DFT results

Crystal, System, Theory, Remark, log10[k(250 °C)/s⁻¹] for the adsorbed precursor state reacting
amorphous SiO2 with 4.1 OH per nm², "reaction O-H* + HfCp(OMe)3 → O-Hf(OMe)3* + CpH (HfCp(OMe)3 = (cyclopentadienyl)trimethoxohafnium), 1.45 nm² cell, gas at 10 Pa", transition-state theory on optB88-vdW//r2SCAN+rVV10, r2SCAN+rVV10 missed its lab check on sticking probabilities; one patch of a glass that a learned potential made; the adsorbed and transition states count from slightly different forms of the surface; the reference surface relaxed to a lower form; the slab has a lower form; with estimated vibrations, 1.0
amorphous Si3N4 with 4.3 NH2 and 4.3 NH per nm², "reaction N-[C3H7Cl2Si]* + Hf(NMe2)4 → N-Hf(NMe2)3* + [C3H7Cl2Si]NMe2 (Hf(NMe2)4 = tetrakis(dimethylamido)hafnium) at a full inhibitor layer of trichloro(propyl)silane (bound by Si(nPr)Cl3 + H* → SiC3H7Cl2* + HCl; 2.6 per nm²), 1.16 nm² cell, gas at 10 Pa", transition-state theory on rev-vdW-DF2//r2SCAN+rVV10, "not checked against measurements; from a constrained structure, not a true saddle; its edge-sharing tetrahedra may be unusually reactive; one patch of a glass that a learned potential made; the slab has a lower form; with estimated vibrations", -45.7
amorphous HfO2 with 6.7 OH per nm², "reaction HfCl4 → HfCl3* + Cl* at a full inhibitor layer of 3-hexyne (bound by hexyne + H* → C6H11*; 2.5 per nm²), 1.19 nm² cell, gas at 10 Pa", transition-state theory on HSE06-D3(BJ)//r2SCAN+rVV10, "not checked against measurements; a lower path may exist; from a constrained structure, not a true saddle; includes a rearrangement of the surface; one patch of a glass that a learned potential made; the top may be a constrained point on the way into the layer; with estimated vibrations", -2.3